When the (213̄2) twin boundary of HCP Hf is calculated with PBEsol + Landauer transport (remark: the same calculation in r2SCAN missed its lab check; the boundary changed form in its last relaxation), the areal resistance is 2.49 fΩ m², the mean electron reflectivity is 57.0 % and the G/A (Landauer) is 0.2285 ×10¹⁵ S/m².
When the transfer of one hydrogen atom from CH₃CH(CH₃)OH* to the surface, leaving CH₃CH(CH₃)O*, on Ru(0001) initially covered with 1.9 EtCp groups/nm² (surface cell area 1.59 nm²) is calculated with r2SCAN+rVV10//rev-vdW-DF2 (remark: the same calculation in rev-vdW-DF2 missed its lab check on clean surfaces' barriers; the clean surface's cell may differ in width), the transition-state energy relative to that on the clean surface, both referenced to the gas phase is -0.05 eV.
We ran detailed balance with unit sticking on RPBE//rev-vdW-DF2 on Al/Ir-terminated IrAl(110) with adsorbed cyclo-C(CHCH₃)CHCHCHCH (remark: the same calculation in rev-vdW-DF2 missed its lab check on binding energies) and found that its log10(k_des/s⁻¹) at 200 °C is 10.2, its log10(k_des/s⁻¹) at 300 °C is 11.7 and its log10(k_des/s⁻¹) at 400 °C is 12.7.
We ran LAK on r2SCAN geometries on an O atom (bonded to 2 Ga and 1 Zn at 1.85 to 1.94 Å) in amorphous 2:2:1 indium-gallium-zinc oxide (defect-free, melt-quenched sample 8) (remark: such values missed their lab check; a learned potential made the glass) and found that its ¹⁷O C_Q is 5.79 MHz.
When SiMe4 adsorbed on bare Rh(111) (coverage 1.01 per nm², intact) is calculated with r2SCAN+rVV10, the surface deformation energy is 0.02 eV, the energy cost of distorting the adsorbate from its free geometry to its adsorbed geometry is 0.09 eV, the E_int between the deformed adsorbate and surface is -0.76 eV and the ΔEc,nl on adsorption (nonlocal dispersion term) is -0.46 eV.
We ran r2SCAN+rVV10 on an isolated slab with 8 metal-atom layers built from bulk ferroelectric Pca21 Hf₀.₅Zr₀.₅O₂ in the (101) orientation (polar axis c, Hf and Zr in alternate planes, with 1 × (O replaced by N on the positive face and H⁺ added on the negative face) per 37 Å² cell) (remark: not checked against measurements) and found that its mean bond length of N bound to 4 cations (inside the film) is 2.13 Å and its mean Bader charge of N bound to 4 cations (inside the film) is -1.67 e.
When the reaction Si-H + NH3 → Si-NH2 + H2 of one molecule with one Si-H bond in hydrogenated amorphous silicon carbide (a-SiC:H, 42 at.% H, Si₄₀C₄₄H₆₀ cell) (at one 1.49 Å bond picked for a low transition state, with the attacked Si bonded to 1 H and 3 C, and the leaving H to 1 Si, before the molecule comes) is calculated with r2SCAN+rVV10 (remark: the glass is a bond-switching model), the net charge on the attacked Si by Bader partitioning is 2.72 e and the Bader charge q(H) of the leaving atom is -0.67 e.
We ran r2SCAN on CaPd2Ge2 (I4/mmm) (r2SCAN structure) and found that its ballistic-limit conductance per cross-sectional area, current crossing the (001) plane is 0.628 ×10¹⁵ S/m², its ballistic-limit conductance per cross-sectional area, current crossing the (100) plane is 0.673 ×10¹⁵ S/m², its ballistic-limit conductance per cross-sectional area, current crossing the (110) plane is 0.662 ×10¹⁵ S/m², its ballistic-limit conductance per cross-sectional area, current crossing the (101) plane is 0.679 ×10¹⁵ S/m² and its ballistic-limit conductance per cross-sectional area, current crossing the (111) plane is 0.676 ×10¹⁵ S/m².
We ran ωB97M-V//ωB97X-D3(BJ) on the gas-phase dissociation Mo(CF3)F5⁺ (rearranged) → MoF5 + CF3⁺ (remark: not checked against measurements) and found that its ΔE_diss(0 K) is 1.59 eV.
We ran HSE06 + Boltzmann transport with a constant mean free path on orthorhombic SrNiIn₄ (No. 63) (r2SCAN cell and atomic positions, with b > c > a) (remark: not checked against measurements) and found that its transverse orbital magnetoresistance Δρ/ρ at Bλ = 100 T nm (averaged over three axes) is 3.7 %, its transverse orbital magnetoresistance Δρ/ρ at Bλ = 1000 T nm (averaged over three axes) is 72 %, its orbital Δρ/ρ (B ∥ I, three-axis average, Bℓ = 100 T nm) is 1.5 % and its orbital Δρ/ρ (B ∥ I, three-axis average, Bℓ = 1000 T nm) is 21 %.
When dimethylbis(methylcyclopentadienyl)hafnium adsorbed on a full inhibitor layer of bis(dimethylamino)dimethylsilane (bound by SiMe2(NMe2)2 + H* → SiC4H12N* + C2H7N; 1.7 per nm²), less one molecule per cell, on amorphous HfO₂ with 6.7 OH/nm² (1.19 nm² supercell) is calculated with r2SCAN+rVV10 (remark: not checked against measurements; one patch of a glass that a learned potential made), the molecular adsorption energy (negative if bound) is -1.31 eV.
When germanium replacing aluminum (GeAl) in AlN (q = 0, S = 1/2, approximate Cs symmetry) is calculated with r2SCAN on HSE06 geometries (remark: this charge is never the stable one), the total aluminum spin population is 0.16 electrons, the total germanium spin population is 0.27 electrons and the total nitrogen spin population is 0.57 electrons.
When an O atom (bonded to 4 In at 2.08 to 2.37 Å) in amorphous 10:1:1 indium-gallium-zinc oxide (defect-free, melt-quenched sample 3) is calculated with LAK on r2SCAN geometries (remark: such values missed their lab check; a learned potential made the glass; the sign means little, as η is near 1), the ¹⁷O C_Q is 2.49 MHz.
When an ordered monolayer of the alkene C20H40 (Si-H* + R-CH=CH2 → Si-CH2CH2R*, R = octadecyl) on (2×1) phase of H on Si(100) with all dimers doubly occupied (one H per dimer atom) (2-molecule cell, 3.38 molecules/nm²) is calculated with rev-vdW-DF2 (remark: this kind of calculation missed its lab check), the adlayer thickness from the outermost atom of the uncoated surface to that of the adsorbates, disregarding hydrogen is 15.2 Å.
When the metal-to-metal interface of bcc Mo(110) with an interfacial Si dose of 3.6 × 10¹⁴ at/cm² (stacking from bottom to top, close-packed rows parallel) is calculated with r2SCAN (remark: an idealized interface), the mean net Bader charge on interlayer Si is -0.56 e and the nearest-neighbour Si–Mo spacing (minimum) is 2.71 Å.
We ran CCSD(T)//PBE0-D3(BJ) on the gas-phase reaction GeMe3(iBu) → GeHMe3 + Me2C=CH2 (remark: not checked against measurements) and found that its enthalpy of activation at 298 K (one step) is 361.1 kJ/mol.
We ran PBE0-D3(BJ)//ωB97X-D3(BJ) on gaseous MoO2I (name: iododioxomolybdenum) (remark: not checked against measurements; probably a little low, as the bonds to iodine come out too short) and found that its vertical EA is 2.17 eV and its E(neutral) − E(anion) at the anion's equilibrium geometry is 2.94 eV.
We ran r2SCAN+rVV10 on the etch step (*C)3SiH + HCl(g) → (*C)3SiCl + H2(g) (HCl replacing H) on 4H-SiC(0001), with one H on each top Si atom (0.98 nm² cell) (remark: on the hexagonally stacked one of this polytype's two terraces) and found that its Si-Cl distance at the transition state (a bond that the reaction forms) is 2.74 Å, its H-H distance at the transition state (a bond that the reaction forms) is 0.90 Å, its scissile Cl–H bond length in the transition structure is 1.63 Å, its scissile Si–H bond length in the transition structure is 1.75 Å and its lower bound on the imaginary frequency of the transition state is 625 cm^-1.
When the etch step *Ti + *OH + HBr(g) → *Ti-Br + H2O(g) (HBr turning OH into H2O) on hydroxylated anatase-phase TiO₂(001) at a terminal OH density of 4.7 nm⁻² (1.28 nm² surface cell) is calculated with r2SCAN+rVV10, the ΔZPE of adsorption before reaction is 0.05 eV and the ZPVE correction to ΔE_rxn (separated products relative to separated reactants) is 0.05 eV.
We ran PBEsol on Hf₀.₅Zr₀.₅O₂:(Ta,N) in the polar Pca2₁ phase, 6.25% cation-site Ta and 3.12% anion-site N (at zero stress, one Hf₁₅Zr₁₅Ta₂O₆₂N₂ SQS realization, spatially uniform switching, roles of polar and spacer layers exchanged) (remark: not checked against measurements) and found that its ΔE between final and initial polarization states, E_final − E_initial, with dopants kept on their original sites is 16.6 meV per formula unit and its ½ΔP on switching, c-axis component is 54.6 μC cm⁻².
When the gas-phase dissociative ionization e⁻ + Fe(acac) → Fe⁺ + acac + 2 e⁻ (acac: acetylacetonato) is calculated with B2GP-PLYP-D3(BJ)//ωB97X-D3(BJ) (remark: not checked against measurements; a ground state's spin is unsure), the thermochemical onset at 0 K is 11.26 eV.
When one H2 molecule in glassy Al₂SiO₅ (at the migration bottleneck of one glass model, inside a ring with 4 Al, 4 Si and 8 O members, centred 1.62 Å from the nearest atom before gas insertion, tightest contact 1.94 Å from guest H to host O) is calculated with r2SCAN+rVV10 (remark: a learned potential made the glass), the jump distance is 3.4 Å, the largest shift in position of a glass atom from before to after the hop is 0.8 Å, the single-hop migration barrier from the shallower site (coarser settings) is 0.32 eV and the energy barrier for that single jump from its lower-energy side at coarser settings is 1.22 eV.
When the gas-phase dissociation GeCl(NH2) → GeCl + NH2 is calculated with CCSD(T)//ωB97X-D3(BJ) (remark: not checked against measurements), the D_0 is 3.78 eV.
When Si₂Cl₆* decomposition to 2 SiCl₃* over Si-terminated IrSi(011) in the b < a < c axis convention is calculated with r2SCAN+rVV10//rev-vdW-DF2 (remark: the same calculation in rev-vdW-DF2 missed its lab check; only an estimate, as no saddle converged), the reaction barrier measured from the adsorbed reactant is 0.82 eV and the transition-state energy relative to the gas-phase reactant is 0.16 eV.
When an In atom (neighbours O at 2.14, 2.22, 2.27, 2.37 and 2.45 Å; H at 1.81 Å; nearest metal Zn at 3.09 Å; 1.81 Å from the defect) at an O vacancy holding one H (charge -1; as H on metal; the missing O was bonded to 2 In and 2 Zn; nearest metals Zn at 1.6 Å, In at 1.9 Å, Zn at 2.3 Å, In at 2.8 Å and Zn at 3.5 Å) in amorphous 1:1:2 indium-gallium-zinc oxide is calculated with HSE06 on r2SCAN geometries (remark: such values missed their lab check, which had only other elements; a learned potential made the glass; metals trap two of the electrons, and in HSE06 such forms are almost never as stable as charge +1), the ¹¹⁵In NQCC (C_Q) is -336 MHz and the quadrupole asymmetry parameter η is 0.84.
We ran rev-vdW-DF2//r2SCAN+rVV10 on the reaction MoF6 → MoF5* + F* on bare cubic TaN(100), distorted (1.54 nm² supercell) (remark: not checked against measurements; its electronic state is in doubt; the ideal slab's distortion is peculiar to this cell) and found that its E(adsorbed products) − E(separated reactants) is -7.28 eV.
We ran r2SCAN+rVV10 on β-Si3N4(0001) with 6.0 OH and 6.0 NH per nm², after replacing 6.0 OH per nm² by Cl (1.50 nm² cell) (remark: the starting surface has a lower form) and found that its N_broken (back bonds, per cell) is 0.0.
We ran HSE06 + a hydrogenic model with r2SCAN's band mass on tin replacing boron (SnB) in zinc-blende BP (remark: this method missed its lab check) and found that its (+/0) level relative to the valence band maximum is 1.91 eV and its (+/0) level's depth below the conduction band minimum is 0.06 eV.
When an isolated pair of neutral Hf and Pb atoms (lowest electronic state found, relative to the separate atoms) is calculated with scalar-relativistic CCSD(T) (remark: not checked against measurements; lacks spin-orbit coupling, which matters here), the interatomic potential energy U(r) at r = 1.2 Å is 142.6 eV, the interatomic potential energy U(r) at r = 1.3 Å is 95.04 eV, the interatomic potential energy U(r) at r = 1.4 Å is 63.56 eV, the interatomic potential energy U(r) at r = 1.5 Å is 42.38 eV, the interatomic potential energy U(r) at r = 1.6 Å is 27.87 eV and the interatomic potential energy U(r) at r = 1.8 Å is 11.23 eV.
When a Ga atom (bonded to 4 O; 3.88 Å from the defect) at an O vacancy (charge +2; the missing O was bonded to 1 In and 3 Zn; nearest metals Zn at 2.2 Å, In at 2.4 Å, Zn at 2.8 Å, Ga at 3.0 Å and Zn at 3.0 Å) in amorphous 1:3:6 indium-gallium-zinc oxide is calculated with HSE06 on r2SCAN geometries (remark: such values missed their lab check; a learned potential made the glass), the ⁷¹Ga NMR quadrupolar coupling parameter C_Q is -9.9 MHz.
When layered hexagonal GaN alloyed with Sc (8.33% of the cation sublattice), flat layers imposed (-2% biaxial strain relative to the wurtzite phase's (0001) plane, one Ga₄₄Sc₄N₄₈ SQS cell) is calculated with HSE06 on r2SCAN+rVV10 geometries (remark: not checked against measurements), the ΔE relative to the wurtzite film is 613.3 meV per formula unit.
When the aqueous conversion of [Ru(C3H5O3)(H2O)4]²⁺ (octahedral, doublet, ligand bound by 1 alcohol OH and 1 carboxyl O, protonated at coordinated alcohol O) to [Ru(C3H5O3)(H2O)5]²⁺ (octahedral, doublet, ligand bound by 1 alcohol O, protonated at carboxyl O) (balanced by liquid water; ligand, in any protonation state: L-lactate) is calculated with ωB97M-V/SMD//B3LYP-D4 with no outer waters (remark: not checked against measurements), the standard Gibbs energy change at 25 °C is 9.1 kJ/mol.